First-principles data

CsSb(PO$_4$)$_2$ [P-3, no. 147] by r²SCAN → V$_{zz}$ at the Cs nucleus 6.69 ×10²¹ V/m², EFG asymmetry parameter η at the Cs site 0.00, Cs quadrupolar coupling magnitude 0.555 MHz, highest NQR transition frequency for Cs 0.119 MHz, V$_{zz}$ at the Sb nucleus -0.28 ×10²¹ V/m², EFG asymmetry parameter η at the Sb site 0.00
La2CrO6 [C2/c] by r²SCAN → V$_{zz}$ at the La nucleus -6.66 ×10²¹ V/m², EFG asymmetry parameter η at the La site 0.98, La quadrupolar coupling magnitude 33.2 MHz, highest NQR transition frequency for La 6.38 MHz, V$_{zz}$ at the Cr nucleus 1.44 ×10²¹ V/m², EFG asymmetry parameter η at the Cr site 0.59
yttrium copper telluride Y$_5$CuTe$_4$ [I4/m, no. 87] by r2SCAN+rVV10 → V$_{zz}$ at the Cu nucleus -5.75 ×10²¹ V/m², EFG asymmetry parameter η at the Cu site 0.00, Cu quadrupolar coupling magnitude 30.6 MHz, highest NQR transition frequency for Cu 15.3 MHz, V$_{zz}$ at the Te nucleus 5.53 ×10²¹ V/m², EFG asymmetry parameter η at the Te site 0.63
sodium lithium iridium hydride Na$_2$LiIrH$_6$ [P-3m1, no. 164] by r²SCAN → V$_{zz}$ at the Na nucleus 1.50 ×10²¹ V/m², EFG asymmetry parameter η at the Na site 0.00, Na quadrupolar coupling magnitude 3.77 MHz, highest NQR transition frequency for Na 1.89 MHz, V$_{zz}$ at the Li nucleus -0.31 ×10²¹ V/m², EFG asymmetry parameter η at the Li site 0.00
Na$_3$Ba$_2$YbBiSb$_2$ [Amm2, no. 38] by r2SCAN+rVV10 → V$_{zz}$ at the Ba nucleus 9.70 ×10²¹ V/m², EFG asymmetry parameter η at the Ba site 0.15, Ba quadrupolar coupling magnitude 55.3 MHz, highest NQR transition frequency for Ba 27.8 MHz, V$_{zz}$ at the Bi nucleus -13.8 ×10²¹ V/m², EFG asymmetry parameter η at the Bi site 0.09
intermetallic VMo$_4$Ir$_5$ [P4/mmm, no. 123] by r²SCAN → V$_{zz}$ at the V nucleus 1.03 ×10²¹ V/m², EFG asymmetry parameter η at the V site 0.00, V quadrupolar coupling magnitude 1.29 MHz, highest NQR transition frequency for V 0.277 MHz
CsKNi(CN)$_4$ [C2/c, no. 15] by r²SCAN → V$_{zz}$ at the Cs nucleus 4.15 ×10²¹ V/m², EFG asymmetry parameter η at the Cs site 0.55, Cs quadrupolar coupling magnitude 0.344 MHz, highest NQR transition frequency for Cs 0.071 MHz, V$_{zz}$ at the K nucleus 1.14 ×10²¹ V/m², EFG asymmetry parameter η at the K site 0.71
Cs2As2Te5 [P-1] by r2SCAN+rVV10 → V$_{zz}$ at the Cs nucleus 6.51 ×10²¹ V/m², EFG asymmetry parameter η at the Cs site 0.36, Cs quadrupolar coupling magnitude 0.540 MHz, highest NQR transition frequency for Cs 0.114 MHz, V$_{zz}$ at the As nucleus -10.6 ×10²¹ V/m², EFG asymmetry parameter η at the As site 0.74
C$_{12}$H$_{11}$IO [P-1, no. 2] by r2SCAN+rVV10 → V$_{zz}$ at the O nucleus -18.8 ×10²¹ V/m², EFG asymmetry parameter η at the O site 0.94, O quadrupolar coupling magnitude 11.6 MHz, highest NQR transition frequency for O 3.11 MHz, V$_{zz}$ at the I nucleus 104 ×10²¹ V/m², EFG asymmetry parameter η at the I site 0.11
intermetallic Pt$_2$PdIn [I-4m2, no. 119] by r²SCAN → V$_{zz}$ at the Pd nucleus 4.98 ×10²¹ V/m², EFG asymmetry parameter η at the Pd site 0.00, Pd quadrupolar coupling magnitude 79.5 MHz, highest NQR transition frequency for Pd 23.9 MHz, V$_{zz}$ at the In nucleus -0.94 ×10²¹ V/m², EFG asymmetry parameter η at the In site 0.00
C$_{12}$H$_{11}$NO$_4$ [P-1, no. 2] by r2SCAN+rVV10 → V$_{zz}$ at the N nucleus -7.51 ×10²¹ V/m², EFG asymmetry parameter η at the N site 0.11, N quadrupolar coupling magnitude 3.71 MHz, highest NQR transition frequency for N 2.89 MHz
inverse perovskite Ba$_3$PbO by r2SCAN+rVV10 → V$_{zz}$ at the Ba nucleus -12.0 ×10²¹ V/m², EFG asymmetry parameter η at the Ba site 0.00, Ba quadrupolar coupling magnitude 68.6 MHz, highest NQR transition frequency for Ba 34.3 MHz, V$_{zz}$ at the Pb nucleus 0.00 ×10²¹ V/m², V$_{zz}$ at the O nucleus 0.00 ×10²¹ V/m²